With PBE0-D3(BJ)//ωB97X-D3(BJ), we obtain for gaseous Ir(NO) (name: nitrosyliridium) (remark: not checked against measurements; the double hybrid and the other functionals disagree; includes a large, rough spin-orbit shift) an ionisation energy (vertical) of 8.27 eV and an adiabatic ionisation energy of 8.15 eV.
Calculations on Sb in place of one Rh atom in the top plane of the Rh(110) surface with BEEF-vdW on rescaled rev-vdW-DF2 geometries (remark: the same calculation in rev-vdW-DF2 missed its lab check on pure metals) yield an E_form(Sb_Rh) with respect to SbH3(g) − 3/2 H2(g) and solid Rh of -3.68 eV and an energy of segregation from the corresponding site 5.2 Å deep to this site (negative if favorable) of -1.81 eV.
With LAK on r2SCAN geometries, we obtain for an O atom (bonded to 1 Ga and 3 Zn; 2.69 Å from the defect) at interstitial H (charge +1; as a hydroxyl; nearest metals Zn at 2.4 Å, Zn at 2.5 Å, In at 2.5 Å, Zn at 2.5 Å and Ga at 2.6 Å) in a-In–Ga–Zn–O with cation ratio In:Ga:Zn = 5:1:6 (remark: such values missed their lab check; a learned potential made the glass) a nuclear quadrupole coupling constant C_Q of ¹⁷O of -2.68 MHz.
Calculations on F_i in a-In-Zn-O (In:Zn = 1:1) (mean over sites, Fermi level at the conduction band minimum, against ½F2) with HISS (remark: a learned potential made the glass; not checked against measurements) yield a formation energy in charge state -1 of -3.45 eV.
Calculations on the step ZnCl(ad) + H(ad) → HCl(ad) + Zn(ad) on the Ru (0001) facet with harmonic transition-state theory on r2SCAN+rVV10//rev-vdW-DF2 (remark: the same calculation in rev-vdW-DF2 missed its lab check on barriers) yield a log₁₀(k1/s⁻¹), forward step, per site with θ = 1 for each adsorbed reactant, T = 200 °C of -5.3, a log₁₀(k1/s⁻¹), forward step, per site with θ = 1 for each adsorbed reactant, T = 300 °C of -2.0, a log₁₀(k1/s⁻¹), forward step, per site with θ = 1 for each adsorbed reactant, T = 400 °C of 0.4 and a lg(k_rev/s⁻¹) at 300 °C, site-normalised, unit coverages of 11.3.
With DFT-HSE06, we obtain for Li_i in beta-trisilicon tetranitride (charge +1) a nearest-neighbor Li–N distance (6 N atoms) of 2.44 Å.
Calculations on an In atom (neighbours O at 2.06, 2.19, 2.21 and 2.28 Å; nearest metal Zn at 2.79 Å; 1.96 Å from the defect) with the most spin in its sphere at an O vacancy (charge +1; the missing O was bonded to 2 In and 2 Zn; nearest metals In at 2.0 Å, Zn at 2.1 Å, In at 2.5 Å, Zn at 2.6 Å and Zn at 3.4 Å) in amorphous In-Zn mixed oxide with a molar In-to-Zn ratio of 1:5 with LAK on r2SCAN geometries (remark: a learned potential made the glass; it may ionize in a larger cell; this form is never the stable one in HSE06) yield a s-channel spin population in the atom's projector augmented-wave sphere of 0.133 electrons, a p-orbital spin population in the atom's PAW sphere of 0.078 electrons and a d-orbital spin population in the atom's PAW sphere of -0.002 electrons.
With transition-state theory on HSE06-D3(BJ)//r2SCAN+rVV10, we obtain for the reaction O-H* + MoCl5 → O-MoCl4* + HCl at a full inhibitor layer of aniline (bound by aniline + OH* → C6H6N* + H2O; 2.7 per nm²) on amorphous MoO3 slab with a surface OH density of 4.1 per nm², modeling the native oxide on molybdenum (1.46 nm² cell, gas at 10 Pa) (remark: not checked against measurements; a higher saddle may lie on the way; a structure isn't fully relaxed; from a constrained structure, not a true saddle; one patch of a glass that a learned potential made; with estimated vibrations) an Arrhenius activation energy referenced to the adsorbed state at 400 °C of 0.73 eV, a base-10 logarithm of the unimolecular rate constant from the adsorbed state in s⁻¹ at 400 °C of 7.7, a log10 of the back-reaction rate constant in s⁻¹ at 400 °C of 9.7 and a lg of the reactive collision probability at the surface at 400 °C of -1.4.